Calculations on the complex formed between TaF5 and GeH3 prior to the gas-phase abstraction yielding TaF4 and GeH3F (doublet) with ωB97X-D3(BJ) yield a r_Ta–F (bond cleaved in the reaction) of 1.88 Å, a MBO of the Ta–F bond that breaks in the reaction of 1.02, a r(Ge–F) for the bond made in the reaction of 3.15 Å and a MBO(Ge–F) for the bond formed during the reaction of 0.00.